With HSE06 hybrid DFT, we obtain for the vacancy–titanium complex (Vac_{O}–Ti_{Mg}) in cubic MgO (magnesium oxide) (Fm3̄m) (charge +1, spin 1/2, about C2v symmetry, nucleus: Mg with 5 O at 2.06 to 2.14 Å, 3.0 Å from the atom with the most spin, mean of 2 alike) a magnesium-25 quadrupole coupling constant eQV_zz/h of 1.60 MHz, an electric field gradient asymmetry parameter of 0.65, a local spin population from Voronoi analysis of -0.004 electrons and a s-projected spin magnetization within the atom's PAW sphere of -0.001 electrons.